With HSE06 with independent particles, we obtain for Ca3SnSe4 [P4/mmm] an ion-clamped IPA dielectric constant computed on HSE06 bands of 9.39 and an optical absorption coefficient at 193 nm (HSE06 bands) of 100.02 per μm.

Calculations on CuY$_2$KS$_4$ [Cmcm] with HSE06 with independent particles yield an ion-clamped IPA dielectric constant computed on HSE06 bands of 5.31 and an optical absorption coefficient at 248 nm (HSE06 bands) of 60.50 per μm.